## Cu2Nb in Immm, No. 71
SOGGA results
remark: without LO-TO splitting
highest zone-center phonon frequency: 238 cm-1

## PdIr3Y4 in P4/mmm, No. 123
GGA-PBEsol results
remark: without LO-TO splitting
highest zone-center phonon frequency: 210 cm-1